Formula; Symmetry; Method; Shortest distance from S to its first shell of neighbours [Å]; Longest distance from S to its first shell of neighbours [Å]
Cd8SeS3Te4; Pm; DFT-HSE06; 2.542; 2.645